DFT results

[HSE06 hybrid DFT] IrRuSrSe6 (No. 149): heat of formation = -0.6 eV/atom
[DFT-LDA] Rh3Pd3Zn3InGa2 (Cmm2) (remark: doubtful: it includes the strain energy of another functional's geometry): heat of formation = -0.5 eV/atom
[BEEF-vdW] Pb2ZnBeAs4 (No. 82): heat of formation = 0.0 eV/atom
[r²SCAN+SOC] Sb3Ga2N4As (R3m): heat of formation = 0.3 eV/atom
[MACE-MPA-0 (machine-learned potential)] RbS3Br (No. 160): heat of formation = -0.3 eV/atom
[PET-OMat-S (machine-learned potential)] AuIrHf4 (No. 123): heat of formation = -0.6 eV/atom
[HSE06 hybrid DFT] BaAg2Br8 (I422) (remark: doubtful: it includes the strain energy of another functional's geometry): heat of formation = -0.7 eV/atom
[vdW-DF2] GaTi2C (No. 160): heat of formation = -0.7 eV/atom
[HSE06 hybrid DFT] Pt2HfMgSr (No. 119): heat of formation = -0.9 eV/atom
[r2SCAN meta-GGA] Al2Co3Zn (No. 123): heat of formation = -0.3 eV/atom
[rVV10] Ti5Zn (No. 187) (remark: doubtful: it includes the strain energy of another functional's geometry): heat of formation = 0.0 eV/atom
[SevenNet-l3i5 (machine-learned potential)] Hf2Si (No. 140): heat of formation = -0.7 eV/atom [measured: formation enthalpy = -190 kJ/mol, or -0.65 eV/atom (298 K)]